Computed values

When O substituting for F (5-fold site) in CsAgF3 in I4/mcm (8.33% O) is calculated with r2SCAN, the a-axis length is 6.216 Å, the cell parameter along the c axis is 9.068 Å, the ⟨dNN⟩ at the dopant site is 2.019 Å and the relative change in mean atomic volume is 0.006 %.
We ran r²SCAN+D3(BJ) on MoNbSe4 in No. 51 and found that its near-Fermi-level density of states (DOS, window half-width ≈ 0.4 eV) is 0.519 states/eV per atom, its Hill shear modulus is 29.03 GPa, its E_VRH is 72.44 GPa and its VRH Poisson's ratio is 0.247.
We ran HSE06 on neutral V_Li in PbLi2K2O4 in No. 12 (27-atom host supercell, chemical potentials taken from the elemental phases) (remark: doubtful: it includes the strain energy of another functional's geometry) and found that its E_f is 4.32 eV.
When a (1 0 0)-oriented surface of SnPd5 in No. 12 (12.4 Å thick film) is calculated with PET-MAD-S 1.6 (machine-learned potential), the surface energy γ is 1.66 J/m2.
When LuY3S4Te2 in No. 5 is calculated with HLE17, the harmonic mean of the directional hole effective masses is 2.199 mₑ.
When a (11-20)-oriented surface of GaIn3P2Sb2 in No. 160 (10.8 Å thick film) is calculated with PBEsol, the CBM depth below vacuum is 4.10 eV.
When Cd3ZnSe4 in I-42m is calculated with PBEsol, the mean atomic volume is 26.5 Å³ per atom.
When Sn8Au2NiCo in No. 139 is calculated with r2SCAN, the mean atomic volume is 22.4 Å³ per atom.